First-principles data

PBEsol on HSE06 geometries run on cubic yttrium(III) oxide, Zr–F defect pair (ZrY–FO), S = 1/2 center of charge -1 and roughly C1 symmetry, on the Y site coordinated by 6 O at 2.28 Å on average finished: total spin-up minus spin-down population of the F atoms = 0.01 electrons, total spin-up minus spin-down population of the O atoms = 0.37 electrons, total spin-up minus spin-down population of the Y atoms = 0.61 electrons, total spin-up minus spin-down population of the Zr atoms = 0.01 electrons
r2SCAN on HSE06 geometries run on quartz-type germanium oxide, Hf–F defect pair (HfGe–FO), charge state 0, total spin 1/2, approximate point group C1 (remark: this charge is never the stable one) finished: total spin-up minus spin-down population of the F atoms = 0.11 electrons, total spin-up minus spin-down population of the Ge atoms = 0.47 electrons, total spin-up minus spin-down population of the Hf atoms = 0.04 electrons, total spin-up minus spin-down population of the O atoms = 0.38 electrons
r2SCAN on HSE06 geometries run on hexagonal La2O3 [P-3m1], F on O's site next to a vacancy of O, charge -2, spin 3/2, on the O site with 6 La at a mean 2.73 Å and the O site with 4 La at a mean 2.39 Å, about Cs symmetry (remark: the ground state is unsure) finished: total spin-up minus spin-down population of the F atoms = 0.07 electrons, total spin-up minus spin-down population of the La atoms = 1.93 electrons, total spin-up minus spin-down population of the O atoms = 1.00 electrons